DFT results

According to GAM, Cr substituting for Pt in L10 NiPt (space group P4/mmm) (1 in 16) (remark: doubtful: it includes the strain energy of another functional's geometry) has a substitutional energy of 0.53 eV.